Calculated properties

When the recoil ejection of Ge from the surface of p(2×2)-reconstructed clean Ge(100) with buckled dimers (recoil atom: outermost Ge, Ge–Ge bonds to surface: 3, direction: outward normal, recoil energy: 6.674 eV, cell area: 1.28 nm², temperature: 0 K, trajectories: 1) is calculated with r2SCAN molecular dynamics, the magnetic moment within the Ge's atomic spheres (at 13.92 fs) is 0.00 μB, the magnetic moment within the Ge's atomic spheres (at 25.88 fs) is 0.00 μB, the magnetic moment within the Ge's atomic spheres (at 42.75 fs) is 0.38 μB, the magnetic moment within the Ge's atomic spheres (at 63.22 fs) is 0.57 μB, the magnetic moment within the Ge's atomic spheres (at 82.89 fs) is 0.62 μB and the magnetic moment within the Ge's atomic spheres (at 109.53 fs) is 0.68 μB.